crystal; space group; theory; remark; mixing enthalpy with respect to R3m InSe and R3m InTe [meV atom⁻¹]
In2TeSe; Cm, no. 8; LAK; doubtful: it includes the strain energy of another functional's geometry; 7.751